Computed values

## CsKVF7 [Pmmn]
r²SCAN results
atomic volume: 17 Å³/atom